We ran HSE on near-interface V_Ga, fully strained (pseudomorphic) Al0.5Ga0.5N on GaN(0001) (4.2 Å into GaN from interface 2, N-polarity (000-1) face of GaN touching Al0.5Ga0.5N, 4 bonds to N) (remark: one site in one model; this method missed its lab check) and found that its vertical level above valence band of GaN (charge 0 to -1) is 1.85 eV, its relaxation energy after the vertical transition (charge 0 to -1) is 0.46 eV, its vertical level above valence band of GaN (charge -1 to 0) is 0.90 eV, its relaxation energy after the vertical transition (charge -1 to 0) is 0.49 eV and its mass-weighted displacement ΔQ between the charge states (0/-1) is 1.7 amu^½ Å.